Simulation summary

Nb-Mn-Fe compound Nb$_3$Mn$_2$Fe [#123] / r2SCAN + SOC / spin-only saturation magnetization μ₀M_s: 0.15 T
Ni-Mn-Ga compound Ni$_2$MnGa [#225] / r2SCAN + SOC / spin-only saturation magnetization μ₀M_s: 1.16 T [expt.: saturation magnetisation 0.603 T (Heusler, 290 K)]
Ti-Cr-Fe-Al compound TiCrFeAl [#216] / r2SCAN + SOC / spin-only saturation magnetization μ₀M_s: 0.66 T
chromium iron silicide CrFe$_{14}$Si [#65] / r2SCAN + SOC / spin-only saturation magnetization μ₀M_s: 2.05 T